Simulation summary

HISS gives ErTiGe (space group P4/nmm) a calculated bandgap of 0.00 eV.
r²SCAN predicts that the (100) surface of Sc4GeS3 (space group I4/mmm) (10.5 Å film) has a calculated bandgap of 0.00 eV.
HSE06 predicts that Cd4SSe2Te (space group Amm2) has a calculated bandgap of 1.17 eV.
PBEsol predicts that Ti₃Ru₂Rh (space group P4/mmm) has a calculated bandgap of 0.00 eV.